At the rVV10 level, GeSb₂Te₄ [#160] (+3% uniaxial strain along [11-20]) shows a lowest optical phonon at the zone centre (negative if imaginary) of 30.25 cm⁻¹.
At the rVV10 level, Cu2Ga2S3Se [Cm] shows a lowest optical phonon at the zone centre (negative if imaginary) of -30.75 cm⁻¹.
At the GGA-PBEsol level, IrMo₂Pd₅ [#38] (+1.12% shear strain between [100] and [001]) shows a lowest optical phonon at the zone centre (negative if imaginary) of 80.49 cm⁻¹.
According to EAM (force field), Co₂Fe₃Ni [#65] (remark: doubtful: it relaxed to a cell whose proportions differ from the given one's by over 8%) has a lowest optical phonon at the zone centre (negative if imaginary) of 62.56 cm⁻¹.
At the r2SCAN meta-GGA level, Ge₆Si₃Sn [#8] (at 4 GPa) shows a lowest optical phonon at the zone centre (negative if imaginary) of 67.08 cm⁻¹.
At the DFT-LDA level, Sn2Pb3Si3 [Cmm2] shows a lowest optical phonon at the zone centre (negative if imaginary) of 25.64 cm⁻¹.
At the r2SCAN meta-GGA level, In5N3P2 [R3m] shows a lowest optical phonon at the zone centre (negative if imaginary) of 39.01 cm⁻¹.
At the r2SCAN meta-GGA level, Ca₂O₃Sr [#164] (at 3 GPa) shows a lowest optical phonon at the zone centre (negative if imaginary) of 126.1 cm⁻¹, a mean electronic relative permittivity of 3.551, a long-wavelength refractive index (mean over directions) of 1.885 and a birefringence (extraordinary less ordinary index) of 0.001.
According to r2SCAN meta-GGA, FeMn₂Ni [#25] (at 4 GPa) has a lowest optical phonon at the zone centre (negative if imaginary) of 148.8 cm⁻¹.
According to PET-OMat-S (machine-learned potential), AsCa₂MgN [#123] has a lowest optical phonon at the zone centre (negative if imaginary) of 19.07 cm⁻¹.
At the HSE06 hybrid DFT level, Al₄Rh₃Ru [#123] shows a lowest optical phonon at the zone centre (negative if imaginary) of 98.68 cm⁻¹.
At the PET-OMAD-S (machine-learned potential) level, BaAu [P63/mmc] shows a lowest optical phonon at the zone centre (negative if imaginary) of 49.76 cm⁻¹.
According to PET-OMAD-S (machine-learned potential), CaLiAs [I4/mmm] has a lowest optical phonon at the zone centre (negative if imaginary) of 81.67 cm⁻¹.
At the DFT-LDA level, SrNiSeO6 [P312] shows a lowest optical phonon at the zone centre (negative if imaginary) of 132.1 cm⁻¹.
At the GGA-PBEsol level, PRuSe [#14] (at 6 GPa) shows a lowest optical phonon at the zone centre (negative if imaginary) of 135.5 cm⁻¹.
At the GGA-PBEsol level, Nb₂Ni [#140] shows a lowest optical phonon at the zone centre (negative if imaginary) of 94.35 cm⁻¹.